Simulation summary

compound, space group, system, method, remark, maximum local spin moment [μ_B], experiment
CrPCl, -, "freestanding sheet, double layer, interlayer rotation 180°, P–P eclipsed across the interface", vdW-DF-C09, -, 2.455, -
BaSrMnWO6, F-43m, 1/1 superlattice, RPBE, -, 3.937, -
strontium manganite, P6_3/mmc, -, LDA, -, 2.564, "SrMnO3 (cubic, Pm-3m): ordered moment = 2.6 μB (for Mn, 77 K)"
Bi2FeRuO6, R3, 1/1 superlattice, HSE06, doubtful, 4.139, -